First-principles data

HSE06 predicts that TaZn3 (space group P4/mmm) has a formation enthalpy of 0.0 eV atom⁻¹.

PET-OMat-S (machine-learned potential) predicts that Cr3W5 (space group Im-3m) has a frequency of the lowest Γ-point optical mode (negative values denote imaginary frequencies) of 103.8 cm-1.

PBEsol gives TiZn3 (space group P63/mmc) (in the ZrZn3 lattice) a phonon-limited in-plane resistivity ρab at 300 K of 50.24 μΩ·cm, a c-axis resistivity due to electron-phonon scattering at 300 K of 56.30 μΩ·cm, an electron-phonon coupling constant λ of 0.585 and a mean free path of electrons at 300 K of 3.432 nm.

PBEsol gives Ca2NiPdIn4 (space group Amm2) a N(E) within ~0.2 eV of EF of 0.424 states/eV per atom, a Hill-averaged shear modulus GH of 32.78 GPa, an aggregate Young's modulus Y (VRH) of 84.58 GPa, a Hill-averaged Poisson ratio of 0.290, an aggregate compressional wave velocity VP of 4.033 km/s and a vt (polycrystal) of 2.193 km/s.

HSE06 predicts that KHBr2 (space group R-3m) (-2.4% uniaxial strain parallel to [1-100]) has a frequency of the lowest Γ-point optical mode (negative values denote imaginary frequencies) of 51.15 cm-1.

PET-OMat-S (machine-learned potential) predicts that TiPdZnIn (space group F-43m) has a frequency of the lowest Γ-point optical mode (negative values denote imaginary frequencies) of 110.2 cm-1.

PBEsol gives NaAgTe (space group F-43m) a frequency of the lowest Γ-point optical mode (negative values denote imaginary frequencies) of 74.34 cm-1.

PBEsol gives SnSi3CGe3 (space group Amm2) an atomic volume of 18 Å^3/atom.

LDA predicts that Ta2InAl (space group I-4m2) has a N(E) within ~0.2 eV of EF of 0.624 states/eV per atom and an average Fermi velocity of 4.032 10⁵ m/s.

PBEsol gives NaMgZnBO3Br2 (space group R3) a single-crystal elastic constant C33 of 33.79 GPa, a single-crystal elastic constant C44 of 5.75 GPa, a Hill-averaged Poisson ratio of 0.332, an aggregate compressional wave velocity VP of 4.210 km/s, a vt (polycrystal) of 2.113 km/s and an elastic-constant Debye temperature TD of 255.6 K.

LDA gives Ti2CrN (space group R-3m) a magnetic moment per atom of 0.1 μ_B/atom.

PET-OMat-S+D3(BJ) (machine-learned potential) predicts that Ti4Ni4In2SbP (space group I-4) has an atomic volume of 16 Å^3/atom.